Calculated properties

TbPd2Ge2 (space group I4/mmm) / PBEsol, harmonic / average force constant of the Ge atoms from DFT-PBEsol: 158 N/m